Y2Rh3Zn [R-3m]
functional: PET-MAD-S 1.6 (machine-learned potential)
elastic stiffness coefficient c44: 41.38 GPa
Poisson's ratio (Hill): 0.320
isotropic aggregate VP: 4.865 km/s
speed of sound (shear waves, polycrystal): 2.503 km/s
Debye temperature (elastic): 320.8 K

TaNbPt2 [C2/m], +2.4% biaxial strain in the (001) plane
functional: PET-MAD-S 1.6 (machine-learned potential)
lowest zone-center optical phonon frequency (negative if imaginary): 67.54 cm^-1

GaAlNP [Cc]
functional: HSE06
calculated energy band gap: 2.48 eV

TiVWSi6 [Fmm2]
functional: optB88-vdW
remark: doubtful: it includes the strain energy of another functional's geometry
formation energy: -0.22 eV/atom